{"formula": "OH-terminated SiO2(101) (α-cristobalite, single silanols, 4.9 OH nm⁻²)", "case": "etch step (*O)SiF(CH3)2 + H2O(g) → *OH + SiF(CH3)2(OH)(g) (H2O breaking the last Si-O back bond), simulation box with 1.63 nm² in-plane area", "xc": "RPBE//r2SCAN+rVV10", "remark": "not checked against measurements", "E_ads = E(surface + reactant) − E(surface) − E(reactant) [eV]": -0.20, "ΔE (separated reactants → separated products) [eV]": 0.15, "final-state energy relative to the separated reactants (products still adsorbed) [eV]": -0.15, "energy required to desorb the volatile reaction product [eV]": 0.30}